Q: What does r2SCAN give for interstitial Si (Si_i) diffusion in zinc-blende BN (doubly positive)?
A: The migration barrier (in all three dimensions) is 4.56 eV.

Task: estimate the HSE06 result for In migration by the interstitial mechanism in SiC (4H, charge +1) (remark: this method missed its lab check).
Answer: migration barrier (within the (0 0 1) plane) 3.33 eV

Task: estimate the RPA+ on HSE06's orbitals result for Al-vacancy-assisted migration of Al-site In in corundum Al2O3 (triply negative) (remark: this method missed its lab check).
Answer: migration barrier (in all three dimensions) 2.71 eV

Q: What does HSE06 give for interstitial B (B_i) diffusion in zinc-blende ZnTe (singly positive)?
A: The migration barrier (in all three dimensions) is 0.99 eV.